First-principles data

When W2AlSb3 in P-4m2, #115 is calculated with r2SCAN, the ΔEf is 0.36 eV per atom.
We ran optB88-vdW on Nb3Ru in Fm-3m and found that its near-Fermi-level density of states (DOS, window half-width ≈ 0.2 eV) is 0.593 states/eV per atom and its average vF is 5.254 10⁵ m/s.
When CaRhO6I in P312, #149 is calculated with PBEsol, the ΔEf is -1.28 eV per atom.
When CdHg2Zn2Se5 in I-4m2 (-2% biaxial strain in the (001) plane) is calculated with r2SCAN (remark: without LO-TO splitting), the highest-frequency Γ mode without LO–TO splitting is 222 cm^-1.